Calculated properties

## Tl3ClBr2 (P-3m1)
PBEsol results
remark: without LO-TO splitting
highest zone-center phonon: 135 cm-1